Computed values

* hafnium nickel phosphide HfNiP (Pnma, no. 62), (010)-oriented surface, 5.5 Å thick: GGA-PBEsol density of states within about 0.2 eV of the Fermi level 0.806 states/eV per atom
* magnesium lanthanum tin germanide Mg2LaSnGe, film, in (100) orientation,, ~9 Å thick, outermost Mg replaced by In: r²SCAN (remark: doubtful) density of states within about 0.2 eV of the Fermi level 0.496 states/eV per atom
* tetraberyllium boride (Be4B) (P4/nmm, no. 129), (100)-oriented surface, 8.3 Å thick: r²SCAN density of states within about 0.2 eV of the Fermi level 0.171 states/eV per atom
* Y2ScAu2 intermetallic (P4/mbm, no. 127): BLYP density of states within about 0.2 eV of the Fermi level 1.411 states/eV per atom
* Pd7Cu4Ga (P-3m1), (10-10) surface, 7.3 Å film: rev-vdW-DF2 (remark: doubtful) density of states within about 0.2 eV of the Fermi level 0.582 states/eV per atom
* Hf3 In2 Pd1 Pt2 Zn1 (Amm2, no. 38), (010)-oriented surface, 19.3 Å thick: HSE03 density of states within about 0.2 eV of the Fermi level 0.424 states/eV per atom
* Ba6CaMg intermetallic (I4/mmm, no. 139): HSE12s density of states within about 0.2 eV of the Fermi level 1.293 states/eV per atom
* gold zinc germanide AuZnGe (F-43m, no. 216), (110)-oriented surface, 8.6 Å thick: r²SCAN (remark: doubtful) density of states within about 0.2 eV of the Fermi level 0.400 states/eV per atom
* Cu8In (I4/mmm), (100) surface, 7.8 Å film: r²SCAN (remark: doubtful) density of states within about 0.2 eV of the Fermi level 0.267 states/eV per atom
* Au3GaSn intermetallic (P2_1/m, no. 11): HSE density of states within about 0.2 eV of the Fermi level 0.301 states/eV per atom
* platinum monoboride (PtB) (P-3m1, no. 164), (10-10)-oriented surface, 10.6 Å thick: r²SCAN+SOC density of states within about 0.2 eV of the Fermi level 0.246 states/eV per atom
* Ti3Cu4Al2 intermetallic (P-3m1, no. 164): HSE density of states within about 0.2 eV of the Fermi level 0.292 states/eV per atom, spin polarisation near the Fermi level -13.72 %, largest spin moment on one atom 0.976 μB
* Sc6PtSe2 (P-62m), (10-10) surface, 19.4 Å film: MS-B86bl density of states within about 0.2 eV of the Fermi level 1.051 states/eV per atom
* Cu3Sn (Pm-3m): LDA density of states within about 0.2 eV of the Fermi level 0.278 states/eV per atom, mean Fermi velocity 11.03 10⁵ m/s
* lanthanum cobalt arsenide LaCo2As2 (I4/mmm, no. 139): optB86b-vdW density of states within about 0.2 eV of the Fermi level 0.551 states/eV per atom, spin polarisation near the Fermi level -1.63 %, largest spin moment on one atom 0.785 μB
* TiIn intermetallic (Pmma, no. 51), (100)-oriented surface, 9.7 Å thick: LDA density of states within about 0.2 eV of the Fermi level 1.518 states/eV per atom
* Ag5Cu4 intermetallic (Fmmm, no. 69): r²SCAN density of states within about 0.2 eV of the Fermi level 0.270 states/eV per atom
* cubic dizirconium carbide, (001)-oriented surface, 7.0 Å thick: vdW-DF3-opt1 density of states within about 0.2 eV of the Fermi level 0.771 states/eV per atom
* CaNiGe (P4/nmm), (100) surface, 6.2 Å film: HISS density of states within about 0.2 eV of the Fermi level 0.358 states/eV per atom
* Sr2NiCu intermetallic (P6_3/mmc, no. 194), (10-10)-oriented surface, 7.2 Å thick: r²SCAN (remark: doubtful) density of states within about 0.2 eV of the Fermi level 0.749 states/eV per atom
* scandium aluminum germanide ScAlGe (C2/m, no. 12), (100)-oriented surface, 16.4 Å thick: HSE density of states within about 0.2 eV of the Fermi level 0.378 states/eV per atom
* Zr3Ga3Al (C2/m), (100) surface, 9.7 Å film: GGA-PBEsol density of states within about 0.2 eV of the Fermi level 0.471 states/eV per atom
* Ta3Nb4 (I4/mmm): HSE12s density of states within about 0.2 eV of the Fermi level 1.250 states/eV per atom
* calcium copper arsenide CaCu8As4 (I4/m, no. 87), (101)-oriented surface, 3.6 Å thick: LDA density of states within about 0.2 eV of the Fermi level 0.551 states/eV per atom
* VSn2 intermetallic (P6_422, no. 181): GGA-PBEsol density of states within about 0.2 eV of the Fermi level 0.737 states/eV per atom, spin polarisation near the Fermi level 28.07 %, largest spin moment on one atom 0.474 μB
* MoPt3Pd3 intermetallic, film, in (0001) orientation,, film thickness ~9 Å, plane indexed on the ordered lattice, Au replacing the outermost Pd atoms: GGA-PBEsol density of states within about 0.2 eV of the Fermi level 0.841 states/eV per atom
* B2 Ir1 La2 N2 Rh1 (P-4m2, no. 115), (001)-oriented surface, 15.0 Å thick: HSE density of states within about 0.2 eV of the Fermi level 0.184 states/eV per atom
* HfVS2Se2 (C2/m), sheet, 1 layer: r²SCAN+D3(BJ) density of states within about 0.2 eV of the Fermi level 0.305 states/eV per atom, spin polarisation near the Fermi level 75.32 %, largest spin moment on one atom 1.416 μB
* Mg3Y3RhPd2 (P-62m), (10-10) surface, 6.3 Å film: r²SCAN (remark: doubtful) density of states within about 0.2 eV of the Fermi level 0.667 states/eV per atom
* SrSc4Zn5, (110) film, about 7 Å thick (on the ordered crystal's own axes), with Ca for the outermost Sr: GGA-PBEsol density of states within about 0.2 eV of the Fermi level 0.974 states/eV per atom
* Hf3PtAl3Ge2 (P-62m), (10-10) surface, 17.6 Å film: HSE density of states within about 0.2 eV of the Fermi level 0.410 states/eV per atom
* vanadium tungsten molybdenum silicide VWMo2Si8 (Cmm2, no. 35), (010)-oriented surface, 7.8 Å thick: r²SCAN density of states within about 0.2 eV of the Fermi level 0.519 states/eV per atom